Calculated properties

We ran DFT-PBEsol on Sr2MgAlIn2 (Cm) (ε_[010] = +1.5%, uniaxial) and found that its density of states within about 0.2 eV of the Fermi level is 0.428 states/eV per atom, its energy relative to the unstrained cell is 1.302 meV/atom and its uniaxial stress, positive in tension is 0.956 GPa.